We ran r2SCAN on the N<sub>i</sub> defect in orthorhombic Nb<sub>14</sub>S<sub>5</sub> (Pnma, #62) and found that its binding energy of a single interstitial N atom is 2.24 eV, its volume occupied by a single inserted N atom is 4.5 Å3 and its net cell magnetic moment change ΔM for one added N atom is 0.00 μB. When interstitial N in Sr8Al7 (P213) is calculated with r2SCAN, the binding energy of a single interstitial N atom is 1.69 eV, the volume occupied by a single inserted N atom is -5.9 Å3 and the net cell magnetic moment change ΔM for one added N atom is -2.45 μB. We ran r2SCAN on the N<sub>i</sub> defect in cubic Nb<sub>3</sub>Al<sub>2</sub>C (P4<sub>1</sub>32, #213) and found that its binding energy of a single interstitial N atom is -0.60 eV, its volume occupied by a single inserted N atom is 6.9 Å3 and its net cell magnetic moment change ΔM for one added N atom is 0.00 μB. We ran r2SCAN on the N<sub>i</sub> defect in rhombohedral Sc<sub>3</sub>Zr<sub>5</sub>N<sub>8</sub> (R-3m, #166) and found that its binding energy of a single interstitial N atom is -2.88 eV, its volume occupied by a single inserted N atom is 13.3 Å3 and its net cell magnetic moment change ΔM for one added N atom is 0.00 μB.